First-principles data

HSE06 ΔSCF on r²SCAN geometries run on 4H-SiC (P63mc), interstitial C next to interstitial O, 4H polytype, charge -2, on the C site with 4 Si at 1.88 to 1.90 Å, atom: C with 1 O at 1.44 Å, 1 C at 1.47 Å and 2 Si at 1.74 to 1.88 Å, part of the defect (remark: such values missed their lab check) finished: C 1s binding energy minus its site-averaged value in the defect-free lattice = -0.13 eV
BEEF-vdW on rescaled rev-vdW-DF2 geometries run on migration of atomic carbon out toward the stepped (211) face of rhodium, θ_C = 1.4 nm⁻², IS: lowest subsurface minimum at depth ≤ 2.15 Å, FS: lowest on-surface minimum (remark: the same calculation in rev-vdW-DF2 missed its lab check) finished: overall electronic energy barrier (w/o ZPVE) = 0.75 eV
TASK on r²SCAN geometries run on 4H-SiC:V (P63mc, 1.56% of Si sites, [V] = 7.6×10²⁰ cm⁻³), neutral dopants periodically arranged on quasi-cubic sites (4 C neighbors, Cs symmetry), undoped lattice constants from r2SCAN, SOC omitted (remark: not checked against measurements; another form is close in energy, and other methods may prefer it) finished: computed average energy of the lowest majority-spin dopant band in the gap above the VB edge = 1.24 eV, computed bottom of the lowest majority-spin dopant-induced band in the gap, with respect to the VBM = 1.21 eV, computed top of the lowest majority-spin impurity band in the gap above the valence band edge = 1.29 eV, electron filling of the lowest-lying majority-spin impurity band within the bandgap = 100 %, V weight of the lowest majority-spin impurity band in the band gap = 82 %, share of the lowest majority-spin impurity band in the gap residing on V's neighboring atoms = 5 %
HSE06 run on N_Si–H complex near the Si(001)/Si4O5N2 interface, depth in Si = 3.9 Å, relative to interface 1 (remark: one site in one model; not checked against measurements) finished: binding energy Eb referenced to an isolated H atom, positive for a bound state, with the defect charge unchanged at 0 = 3.19 eV, binding energy Eb with respect to a free H atom (EF at the Si VBM, Eb > 0 if bound) = 3.00 eV, E_bind (isolated H atom reference, EF = EV + Eg/2 of Si, > 0 if bound) = 3.19 eV, hydrogen binding energy referenced to the free atom for a Fermi level at the silicon conduction band edge (positive when bound) = 2.98 eV
r²SCAN+rVV10 run on wurtzite GaN with Ca on 8.33% of the cation sites and Nb on 4.17% of the cation sites, stress-free, one quasi-random Ga42Ca4Nb2N48 cell finished: effective coordination number around N = 3.8, mean bond length around N = 1.958 Å
transition-state theory on r²SCAN+rVV10 run on Ni₁ on bare wurtzite ZnO(10-10) (remark: this method missed its lab check on barriers; the adatom is metastable, as it's lower once it enters or rearranges the surface) finished: per-path rate constant for hopping in the direction with the second-lowest barrier at 25 °C = 3e-10 s⁻¹, per-path rate constant for hopping in the direction with the second-lowest barrier at 100 °C = 9e-06 s⁻¹, per-path rate constant for hopping in the direction with the second-lowest barrier at 250 °C = 1.1 s⁻¹, per-path rate constant for hopping in the direction with the second-lowest barrier at 400 °C = 770 s⁻¹
HSE06-D3(BJ)//r²SCAN+rVV10 run on adsorbate-free monoclinic WO3(001), reaction N2H4 → NHNH2* + H* (dissociative adsorption), 1.08 nm² surface cell (remark: r2SCAN+rVV10 missed its lab check on barriers; charge probably enters the slab's conduction band, so it's sensitive to the k-mesh and method; its electronic state is in doubt) finished: activation barrier from the adsorbed state = 1.16 eV, transition-state energy relative to the separated reactants = -0.32 eV, barrier for the reverse reaction = 0.02 eV, ΔE‡_overall, largest rise from any state to a subsequent one = 1.16 eV
HSE06-D3(BJ)//r²SCAN+rVV10 run on bulk CdF2 (Fm-3m), etch reaction CdF2(s) + Hacac(g) → CdF(acac)(g) + HF(g) (remark: only r2SCAN+rVV10 has a lab check's verdict) finished: overall reaction energy, normalized per atom removed = 2.56 eV
r²SCAN+rVV10 run on Mg and Si co-doped wurtzite AlN (8.33% and 8.33% of cation sites, respectively), ε = -3% (biaxial), (0001) film, Al40Mg4Si4N48 SQS supercell, collective wurtzite-to-wurtzite inversion via the layered-hexagonal geometry finished: mean distance moved by the anions relative to the cations = 1.282 Å, path-averaged dynamical charge of the anion = -2.91 e
PBEsol ΔSCF on r²SCAN+rVV10 geometries run on TiO2(001) (anatase, hydroxylated, terminal OH at 4.7 nm⁻²), Hf atom (bonded to 4 Cl, and to 2 O of the surface) of intact adsorbed HfCl4, surface coverage 0.78 nm⁻² (remark: its lab check passed, but had no case like this; the real surface's full reconstruction is left out; its calibration, in a metal, may not carry over; less sure for a transition metal in a compound) finished: Hf 4f7/2 core ionization energy (relative to the vacuum level of the surface with no adsorbate, calibrated using one experimental peak) = 22.43 eV
r²SCAN on PBEsol geometries run on amorphous Co50Ta50, melt-quenched, begun with parallel moments (remark: this functional tends to overestimate metals' moments; a learned potential made the glass) finished: N(EF) = 0.83 states/(eV atom)
LAK on r²SCAN geometries run on AlP (F-43m) with 6.25% of the Al atoms replaced by Be (1.5×10²¹ cm⁻³), regularly spaced neutral dopants, constrained to the pristine r2SCAN cell, no SO coupling (remark: not checked against measurements) finished: VBM position above EF = 0.198 eV, Fermi level position below the conduction band minimum = 2.578 eV
ωB97M-V/SMD//B3LYP-D4 run on first transition state of Ge-Si bond breaking in the wet etching of SiGe by aqueous OH⁻ (cluster model Ge(OH)F2-SiH3), 3 further explicit waters, etchant at 1 mol/L, associative path; at this point: Ge-O forms and H transfer finished: Ge-Si Wiberg bond order (bond to the leaving group) = 0.91, IAO charge on the central Ge atom = 1.39 e, intrinsic atomic orbital (IAO) charge of the departing silicon = 0.44 e, Wiberg bond order (WBO) of the forming germanium–oxygen bond = 0.21
r2SCAN run on α-Al2O3 (R-3c), C on O's site next to N on O's site, in its lowest form at each charge (remark: the spin is unsure; not checked against measurements) finished: (1+/0) donor level above the valence band = 2.75 eV, pressure derivative of the (+1/0) level position above the valence-band maximum = -3 meV/GPa, pressure coefficient of EC − ε(+1/0) = 53 meV/GPa
r2SCAN run on rock-salt AlN co-doped with 16.7 at.% Mg and 16.7 at.% Sn (cation basis), no applied stress, one SQS realization with cell contents Al32Mg8Sn8N48 (remark: not checked against measurements) finished: cell parameter a = 4.194 Å
optB86b-vdW on r²SCAN geometries run on AlSc (Pm-3m), cadmium diffusion via vacancies, substituting for Sc, as a complex with a vacant Sc site (remark: not checked against measurements; the whole cell distorts, so it may depend on the cell's size; an upper bound; activation energies built on it missed their lab check) finished: migration barrier in all three dimensions = 1.46 eV, highest transition-state energy among the impurity hops, referenced to the ground-state impurity–vacancy complex = 1.05 eV
r2SCAN run on zinc-blende ZnSe (F-43m), Ag on Zn's site, in its lowest form at each charge (remark: not checked against measurements) finished: diagonal component of the isotropic elastic dipole tensor, P11 = P22 = P33 (charge state -1, EF at VBM, positive for lattice expansion) = 2.8 eV
HISS run on H-occupied O vacancy in amorphous Sn-Zn oxide with Sn:Zn = 1:2, EF − E_CBM = 0, vs. ½O2 and ½H2 (remark: a learned potential made the glass; not checked against measurements) finished: site-to-site variation (standard deviation) of ΔHf for the defect with charge +1 = 0.28 eV
LAK on r²SCAN geometries run on amorphous Ga-Zn oxide (Ga:Zn = 5:1), Ga atom (neighbours O at 1.83, 1.85, 1.86 and 1.89 Å; nearest metal Zn at 3.12 Å; 2.65 Å from the defect) at interstitial H (charge 0; as unbonded H; nearest metals Zn at 2.4 Å, Ga at 2.6 Å, Ga at 2.7 Å, Ga at 2.7 Å and Ga at 2.8 Å) (remark: a learned potential made the glass; this form is never the stable one in HSE06) finished: spin-up minus spin-down s-electron count in the atomic PAW sphere = -0.002 electrons, on-site p spin magnetisation within the PAW radius = -0.004 electrons, d spin density integrated over the atom's PAW sphere = -0.001 electrons
LAK on r²SCAN geometries run on amorphous 1:2:1 indium-gallium-zinc oxide, O atom (bonded to 2 In and 2 Zn; 2.77 Å from the defect) at interstitial H (charge +1; as a hydroxyl; nearest metals Ga at 2.4 Å, Ga at 2.5 Å, In at 2.6 Å, Ga at 2.7 Å and In at 3.0 Å) (remark: such values missed their lab check; a learned potential made the glass) finished: ¹⁷O quadrupole coupling C_Q (eQV_zz/h) = -1.93 MHz
HSE06-D3(BJ)//r²SCAN+rVV10 run on α-cristobalite SiO2(101) with 4.9 single silanols per nm², reaction O-SiI3* + H2O → O-SiI2(OH)* + HI (co-reactant's ligand exchange; following O-H* + SiI4 → O-SiI3* + HI; the grafted Si is bonded to one O of the surface), 1.63 nm² cell (remark: not checked against measurements) finished: pre-reaction adsorption energy (negative = energetically favorable) = -0.75 eV, reaction energy with reactants and products at infinite separation = -0.26 eV, E(separated products) − E(separated reactants) at the best site found = -0.38 eV, energy of the adsorbed products relative to the separated reactants, prior to desorption = -0.85 eV, gaseous product desorption energy = 0.60 eV
PBEsol run on Ge-I, substitutional gallium dopant paired with lithium in an interstitial position, at the measured lattice, charge 0, C3v symmetry, local vibrational mode: the highest of 2, mainly a stretch of Ga-Li finished: harmonic vibrational frequency (64-site supercell, single k-point) = 376 cm^-1
LDA run on parallel-stacked bilayer CdI2 (AbC AbC), sites labeled bottom to top, uppercase for anions and lowercase for cations (remark: not checked against measurements) finished: energy of the valence band top measured from the vacuum level above = -6.284 eV, conduction band edge with respect to the vacuum level above the slab = -4.074 eV
LAK on r²SCAN geometries run on amorphous Ga-Zn mixed oxide with a molar Ga-to-Zn ratio of 1:1, O atom (bonded to 1 Ga and 2 Zn; 3.44 Å from the defect) at interstitial H (charge -1; as H on metal; nearest metals Zn at 1.6 Å, Zn at 1.6 Å, Ga at 2.7 Å, Ga at 3.0 Å and Ga at 3.4 Å) (remark: such values missed their lab check; a learned potential made the glass; usually not the lowest form at this charge; includes a lasting rearrangement of the glass) finished: ¹⁷O quadrupole coupling C_Q (eQV_zz/h) = 4.95 MHz